Computed values

Crystal & Case & Functional & Remark & P 2p3/2 binding energy (referenced to the vacuum level of the adsorbate-free surface, calibrated to one measured line) [eV] & P 2p3/2 binding energy shift relative to the substrate peak [eV] \\
\hline
InP(110) (clean surface) & surface P atom (bonded to 3 In, and to Mo of the adsorbate; 0.3 Å below the adsorbate-free surface's top heavy atom) beside intact adsorbed MoO2Cl2, surface coverage 0.68 nm⁻² & PBEsol ΔSCF on r²SCAN+rVV10 geometries & its lab check passed, but had no case like this & 133.89 & 0.38 \\